First-principles data

CsRbSnS3 (C2/m) / r2SCAN+rVV10 / electron effective mass m_n* (density of states) 0.56 m0 / effective density of states in the conduction band at 300 K 1.1e+19 cm^-3 / E_CB2 − E_CB1 0.15 eV / hole effective mass m_p* 2.6 m0 / valence-band density-of-states effective mass 4.0 m0 / N_v at 300 K 2e+20 cm^-3
Rb2MgPd2O6 (C2/m) / r2SCAN / electron effective mass m_n* (density of states) 3.5 m0 / effective density of states in the conduction band at 300 K 1.6e+20 cm^-3 / E_CB2 − E_CB1 0.32 eV / hole effective mass m_p* 2.3 m0 / valence-band density-of-states effective mass 4.5 m0 / N_v at 300 K 2.4e+20 cm^-3